Computed values

Compound  Space group  Theory  Energy of formation [eV per atom]
Cd2ZnS3  P63mc  r2SCAN  -0.85
trigonal YPd$_{2}$AgGa$_{2}$  P$\bar{3}$m1, #164  r2SCAN+SOC  -0.67